We ran LAK on r²SCAN geometries on an H atom (neighbours Zn at 1.62 Å (which has 3 O), In at 2.01 Å (5 O); nearest O at 2.65 and 2.70 Å) at an O vacancy holding one H (charge +1; as H on metal; the missing O was bonded to 3 In and 1 Zn; nearest metals In at 1.9 Å, Zn at 2.0 Å, In at 2.5 Å, In at 3.1 Å and Zn at 3.5 Å) in amorphous In-Ga-Zn oxide (In:Ga:Zn = 4:2:3) (remark: such values missed their lab check, which had only other elements; a learned potential made the glass) and found that its quadrupole coupling C_Q of ²H is 0.077 MHz and its field-gradient asymmetry η is 0.15.